Computed values

[r²SCAN+SOC] Pb3Si [Pmma]: volume = 35.7 Å³ per atom